Calculations on Si3Ge:B (P-4m2, 12.5% of Ge sites, [B] = 1.5×10²¹ cm⁻³) (ordered alloy, periodic array of neutral dopants, at the undoped r2SCAN lattice, no spin-orbit coupling) with HSE06 on r2SCAN geometries (remark: this method missed its lab check) yield a calculated carrier-induced bandgap shift at matched hole density (undoped host, uniform neutralising background) of -0.002 eV, a hole optical effective mass (undoped host, same hole concentration, jellium background) of 0.374 m0 and an unscreened ħω_p (undoped host, same hole concentration in jellium) of 2.36 eV.

With HSE06 on r2SCAN geometries, we obtain for Si3Ge:Te (P-4m2, 12.5% of Ge sites, [Te] = 1.5×10²¹ cm⁻³) (ordered alloy, periodic array of neutral dopants, at the undoped r2SCAN lattice, no spin-orbit coupling) (remark: this method missed its lab check) a calculated energy gap change of the dopant-free host with an equal number of excess electrons in a homogeneous neutralizing background of -0.111 eV.

Calculations on InGaZnO4 (space group R3m) with 6.25% Nb substitution on the Ga sublattice (7.7×10²⁰ cm⁻³) (crystal with Ga and Zn in separate layers, periodic array of neutral dopants, at the undoped r2SCAN lattice, site symmetry m, no spin-orbit coupling) with LAK on r2SCAN geometries (remark: the same calculation in HSE06 missed its lab check; another form is close in energy, and other methods may prefer it) yield a calculated energy gap change of the dopant-free host with an equal number of excess electrons in a homogeneous neutralizing background of 0.010 eV, an optical band gap widening (undoped host, same electron concentration, jellium background) of 0.990 eV, an optical effective mass for the same electron doping modelled by a uniform neutralising background instead of dopants of 0.393 m0 and a bare plasma frequency ω_p of the dopant-free host with equally many electrons in jellium of 1.64 eV.

Calculations on the F-43m InP host with sulfur incorporated at 3.7% of the phosphorus lattice positions (7.3×10²⁰ cm⁻³) (periodic array of neutral dopants, at the undoped r2SCAN+rVV10 lattice, no spin-orbit coupling) with TASK on r2SCAN geometries (remark: the same calculation in HSE06 missed its lab check) yield a calculated energy gap change of the dopant-free host with an equal number of excess electrons in a homogeneous neutralizing background of -0.026 eV.

Calculations on 3C-SiC (F-43m) with Bi on 1.56% of the C sites (7.6×10²⁰ cm⁻³) (periodic array of neutral dopants, at the undoped r2SCAN lattice, no spin-orbit coupling) with LAK on r2SCAN geometries (remark: the same calculation in HSE06 missed its lab check) yield a calculated energy gap change of the dopant-free host with an equal number of excess electrons in a homogeneous neutralizing background of -0.025 eV, an optical effective mass for the same electron doping modelled by a uniform neutralising background instead of dopants of 0.350 m0 and a bare plasma frequency ω_p of the dopant-free host with equally many electrons in jellium of 1.72 eV.

With r²SCAN, we obtain for ZnO:In (P6₃mc) with [In] = 8.8×10²⁰ cm⁻³ (2.08% of Zn sites) (periodic array of neutral dopants, at the undoped r2SCAN lattice, no spin-orbit coupling) (remark: the same calculation in HSE06 missed its lab check) a calculated energy gap change of the dopant-free host with an equal number of excess electrons in a homogeneous neutralizing background of -0.018 eV, an optical band gap widening (undoped host, same electron concentration, jellium background) of 1.162 eV, an optical effective mass for the same electron doping modelled by a uniform neutralising background instead of dopants of 0.437 m0 and a bare plasma frequency ω_p of the dopant-free host with equally many electrons in jellium of 1.67 eV.

Calculations on the F-43m GaAs host with germanium incorporated at 3.12% of the gallium lattice positions (6.9×10²⁰ cm⁻³) (periodic array of neutral dopants, at the undoped r2SCAN lattice, no spin-orbit coupling) with HSE06 on r2SCAN geometries (remark: this method missed its lab check) yield a calculated energy gap change of the dopant-free host with an equal number of excess electrons in a homogeneous neutralizing background of -0.016 eV.

Calculations on SiGe (F-43m) with Sb on 3.7% of the Si sites (8.7×10²⁰ cm⁻³) (ordered alloy, periodic array of neutral dopants, at the undoped r2SCAN lattice, no spin-orbit coupling) with LAK on r2SCAN geometries (remark: the same calculation in HSE06 missed its lab check) yield a calculated energy gap change of the dopant-free host with an equal number of excess electrons in a homogeneous neutralizing background of -0.004 eV, an optical effective mass for the same electron doping modelled by a uniform neutralising background instead of dopants of 0.385 m0 and a bare plasma frequency ω_p of the dopant-free host with equally many electrons in jellium of 1.76 eV.

Calculations on heavily carbon-doped GaAs (F-43m, 1.4×10²¹ dopant atoms/cm³ on 6.25% of the arsenic sites) (periodic array of neutral dopants, at the undoped r2SCAN lattice, no spin-orbit coupling) with LAK on r2SCAN geometries (remark: the same calculation in HSE06 missed its lab check) yield a calculated carrier-induced bandgap shift at matched hole density (undoped host, uniform neutralising background) of 0.001 eV, an absorption-edge upshift ΔE (undoped host + jellium, same hole concentration p) of 0.626 eV, a hole optical effective mass (undoped host, same hole concentration, jellium background) of 0.456 m0 and an unscreened ħω_p (undoped host, same hole concentration in jellium) of 2.04 eV.

With r²SCAN, we obtain for the F-43m SiGe host with gallium incorporated at 0.926% of the silicon lattice positions (2.2×10²⁰ cm⁻³) (ordered alloy, periodic array of neutral dopants, at the undoped r2SCAN lattice, no spin-orbit coupling) (remark: the same calculation in HSE06 missed its lab check) a calculated carrier-induced bandgap shift at matched hole density (undoped host, uniform neutralising background) of 0.005 eV, a hole optical effective mass (undoped host, same hole concentration, jellium background) of 0.288 m0 and an unscreened ħω_p (undoped host, same hole concentration in jellium) of 1.02 eV.

With HSE06 on r2SCAN geometries, we obtain for InGaZnO4 in the R3m structure with 25% Si occupancy of the Ga positions (dopant density 3.1×10²¹ cm⁻³) (crystal with Ga and Zn in separate layers, periodic array of neutral dopants, at the undoped r2SCAN lattice, no spin-orbit coupling) (remark: this method missed its lab check) a calculated energy gap change of the dopant-free host with an equal number of excess electrons in a homogeneous neutralizing background of -0.244 eV, an optical band gap widening (undoped host, same electron concentration, jellium background) of 1.878 eV, an optical effective mass for the same electron doping modelled by a uniform neutralising background instead of dopants of 0.610 m0 and a bare plasma frequency ω_p of the dopant-free host with equally many electrons in jellium of 2.63 eV.

Calculations on P63mc ZnO containing 1.2×10²¹ cm⁻³ of F_O substitutional defects (2.78% of O sites) (periodic array of neutral dopants, at the undoped r2SCAN lattice, no spin-orbit coupling) with r²SCAN (remark: the same calculation in HSE06 missed its lab check) yield a calculated energy gap change of the dopant-free host with an equal number of excess electrons in a homogeneous neutralizing background of -0.025 eV, an optical band gap widening (undoped host, same electron concentration, jellium background) of 1.335 eV, an optical effective mass for the same electron doping modelled by a uniform neutralising background instead of dopants of 0.469 m0 and a bare plasma frequency ω_p of the dopant-free host with equally many electrons in jellium of 1.86 eV.